First-principles data

Compound; System; Functional; Remark; ¹⁷O quadrupolar coupling constant C_Q [MHz]
melt-quenched amorphous InGaZnO₄ (quench rate 3 K/ps); "O atom (bonded to 1 In, 2 Ga and 1 Zn; 2.49 Å from the defect) at an O vacancy holding one H (charge -1; as H on metal; the missing O was bonded to 3 Ga; nearest metals Ga at 1.9 Å, Ga at 2.4 Å, Ga at 2.5 Å, Ga at 2.7 Å and Zn at 3.4 Å)"; LAK on r2SCAN geometries; "such values missed their lab check; a learned potential made the glass; it may ionize in a larger cell; metals trap two of the electrons, and in HSE06 such forms are almost never as stable as charge +1"; 3.43